The Ta_Hf defect (site 2 of 2) in rhombohedral Hf3Ti4C7 (space group R-3m) (x_Ta = 16.7%) was studied in r²SCAN+SOC, where its density of states within about 0.4 eV of the Fermi level equals 0.163 states/eV per atom.
Within DFT (PBEsol), the Ir_Rh defect (next to 12 Rh) in tetragonal Rh3Pd (space group P4/mmm) (1 of 24 replaced) is found to have a density of states within about 0.4 eV of the Fermi level of 1.421 states/eV per atom.
Within HSE12s, Y substituting for Pt in A15 Nb3Pt (space group Pm-3n) (1 in 8) is found to have a density of states within about 0.4 eV of the Fermi level of 0.804 states/eV per atom.
tetragonal La3Sn4Bi (space group I4/mcm) was studied in r2SCAN meta-GGA, where its density of states within about 0.4 eV of the Fermi level equals 0.532 states/eV per atom.
rhombohedral Ba4Ag2Ga (space group R-3m) was studied in HSEsol, where its density of states within about 0.4 eV of the Fermi level equals 0.651 states/eV per atom.
Zn substituting for Al in Hf2PtAl2 (space group P4/mbm) (1 in 16) was studied in r2SCAN meta-GGA, where its density of states within about 0.4 eV of the Fermi level equals 0.379 states/eV per atom.
The neutral V_Ni defect (site 2 of 2) in trigonal Ni4Ag3In3 (space group P-3m1) (supercell of 30 atoms) was studied in r²SCAN+rVV10, where its density of states within about 0.4 eV of the Fermi level equals 0.542 states/eV per atom.
Within r2SCAN meta-GGA, the neutral B_i defect in cubic Ti3ZnN (space group Pm-3m) (supercell of 35 atoms) is found to have a density of states within about 0.4 eV of the Fermi level of 0.633 states/eV per atom.
Within DFT-LDA, monoclinic ZrW2MoSe7S (space group Pm) is found to have a density of states within about 0.4 eV of the Fermi level of 0.315 states/eV per atom.
Within optB86b-vdW, a neutral W vacancy in TaNbW2S8 (space group P-6m2) (48-atom cell) is found to have a density of states within about 0.4 eV of the Fermi level of 0.505 states/eV per atom.
The neutral v_V defect (14-fold site) in rhombohedral Ti4V9 (space group R-3m) (supercell of 52 atoms) was studied in DFT (PBEsol), where its density of states within about 0.4 eV of the Fermi level equals 1.492 states/eV per atom.
The N_C defect in tetragonal Ca2NiAgC (space group P4/mmm) (1 of 6 replaced) was studied in HSE06 hybrid DFT, where its density of states within about 0.4 eV of the Fermi level equals 0.314 states/eV per atom.
Within r2SCAN meta-GGA, tetragonal CaAu2Si2 (space group I4/mmm) is found to have a density of states within about 0.4 eV of the Fermi level of 0.276 states/eV per atom.
The Cu_Rh defect (9-fold site) in hexagonal YRh4Ga6 (space group P-6m2) (1 of 12 replaced) was studied in DFT (PBEsol), where its density of states within about 0.4 eV of the Fermi level equals 0.400 states/eV per atom.
Within HSE06 hybrid DFT, the Zn_Pt defect (site 2 of 2) in D024 TiPt3 (1 of 24 replaced) is found to have a density of states within about 0.4 eV of the Fermi level of 0.315 states/eV per atom.
CaAg4P2 (space group Cmmm) was studied in r2SCAN meta-GGA, where its density of states within about 0.4 eV of the Fermi level equals 0.245 states/eV per atom.
tetragonal MgTi2Sn (space group P4/mmm) was studied in HSE06 hybrid DFT, where its density of states within about 0.4 eV of the Fermi level equals 0.645 states/eV per atom, its shear modulus (Hill average) equals 63.57 GPa, its Young's modulus (Hill average) equals 157.0 GPa, its elastic constant C11 equals 154.8 GPa, its elastic constant C12 equals 71.55 GPa and its elastic constant C13 equals 71.29 GPa.
Within r2SCAN meta-GGA, the O_N defect in cubic Co3CdN (space group Pm-3m) (x_O = 25%) is found to have a density of states within about 0.4 eV of the Fermi level of 0.637 states/eV per atom, a spin polarisation near the Fermi level of -73.45 %, a net spin moment of the cell of 15.11 μB and a largest spin moment on one atom of 1.299 μB.
The P_C defect (next to 6 Ti) in rhombohedral Ti3NbC2N2 (space group R3m) (1 of 8 replaced) was studied in DFT (PBEsol), where its density of states within about 0.4 eV of the Fermi level equals 0.363 states/eV per atom.
tetragonal ZrAu5Ag2 (space group I4/mmm) was studied in r2SCAN meta-GGA, where its density of states within about 0.4 eV of the Fermi level equals 0.361 states/eV per atom.
A neutral C interstitial in Ti3AuH3 (space group Pm-3n) (28-atom cell) was studied in DFT (PBEsol), where its density of states within about 0.4 eV of the Fermi level equals 0.536 states/eV per atom.
The neutral B_i defect in orthorhombic Y6Zn5Sn (space group Immm) (supercell of 24 atoms) was studied in HISS, where its density of states within about 0.4 eV of the Fermi level equals 0.488 states/eV per atom.
Within r²SCAN-L, orthorhombic Mo2CoRh3Cu2 (space group C222) is found to have a density of states within about 0.4 eV of the Fermi level of 0.678 states/eV per atom.
Within HISS, the Ir_Co defect (6-fold site) in cubic Zr4Co7Ge6 (space group Im-3m) (1 of 14 replaced) is found to have a density of states within about 0.4 eV of the Fermi level of 0.367 states/eV per atom.